Calculated properties

compound & case & theory & remark & slab energy in excess of the bulk crystal divided by the total area of both surfaces [J/m2] & ΔE$_{tot}$ w.r.t. the bulk P21/c phase [meV per cation] \\
\hline
free-standing (001) slab of tetragonal (P42/nmc) HfO$_{2}$ with 6 cation layers & indexed on a 3.6 × 3.6 × 5.2 Å cell, in-plane lattice relaxed, with areas as cut, bare & one-shot HSE06 on r2SCAN+rVV10 orbitals and geometries & not checked against measurements; the film left that phase as it relaxed, and what it became depends on the search & 0.778 & 361.3 \\